DFT results

* 4H-silicon carbide, complex of substitutional vanadium on the Si site and substitutional Cl on the C site, 4H polytype, charge +1, spin 3/2, on the quasi-cubic site of C and the quasi-cubic site of Si, about Cs symmetry, nucleus: Si with 3 C at 1.83 to 1.84 Å, 1 Cl at 2.55 Å and 2 Si at 2.61 to 2.63 Å, 4.05 Å from the atom with the most spin: PBEsol on HSE06 geometries (remark: the isotropic part lacks core polarization) isotropic hyperfine interaction with the ²⁹Si nucleus -31.1 MHz, anisotropic ²⁹Si hyperfine constant b (A∥ = a + 2b) -14.2 MHz